ordered Cd$_{0.25}$Hg$_{0.75}$TlCl [#121] / vdW-DF3-opt1 (remark: doubtful: it includes the strain energy of another functional's geometry) / mixing energy relative to HgTlCl and CdTlCl in the P4/nmm structure -1.804 meV/atom